Simulation summary

We ran ωB97M-V/C-PCM//B3LYP-D4 on the Si(NHSiH3)3-NH2 + H3O⁺ acid hydrolysis reaction in water (Si–N cleavage, silicon nitride cluster model) (3 further explicit waters, etchant at 1 mol/L, associative path) (remark: this method missed its lab check) and found that its ΔGRC relative to isolated reactants (T = 25 °C) is -22.6 kJ/mol, its ΔG‡(TS1) vs. separated reactants (Si–O formation, 25 °C) is 14.6 kJ/mol, its Gibbs free energy change for forming the intermediate adduct from the separated reactants at 25 °C is 3.3 kJ/mol, its Gibbs free energy of TS2 (Si–N bond cleavage with H transfer) relative to the separated reactants at 25 °C is 16.6 kJ/mol and its Gibbs free energy of the product complex relative to the separated reactants at 25 °C is -77.5 kJ/mol.
When the reaction SiI* → I* + Si* on Si-terminated PtSi(011) (axes b < a < c) is calculated with optB88-vdW//rev-vdW-DF2 (remark: the same calculation in rev-vdW-DF2 missed its lab check), the Ea from the adsorbed reactant is 0.07 eV.
We ran RPBE on rescaled r²SCAN geometries on cleavage on the (001) plane of TiAl (space group P4/mmm) (L10 structure, cut between atomic planes 2.03 Å apart, with Ti outermost on one side and Al on the other) (remark: not checked against measurements; may be of another magnetic state) and found that its ideal work of separation to form two surfaces relaxed with (1×1) periodicity is 3.98 J/m², its ideal work of separation W_sep to create two unrelaxed surfaces is 4.07 J/m² and its rigid-block cohesive strength estimated at the separation of maximum traction in r2SCAN is 21.2 GPa.
We ran PBEsol ΔSCF on r²SCAN+rVV10 geometries on a surface Cu atom (bonded to 9 Cu, and to O of the adsorbate; 0.1 Å above the adsorbate-free surface's top heavy atom; one of 6 alike) beside reacted O3 (split into O2 (on Cu) and O (on Cu)) on bare (111)-oriented copper surface (coverage 1.14 per nm²) (remark: other products may be lower) and found that its BE(Cu 2p3/2) relative to the Fermi edge with single-line experimental calibration is 932.45 eV and its Cu 2p3/2 BE shift from the substrate signal is -0.37 eV.